compound & symmetry & system & method & work function [eV] \\
\hline
Pd2GeSi & Pmn21 & (100) surface, 6.9 Å film & PBE & 4.46 \\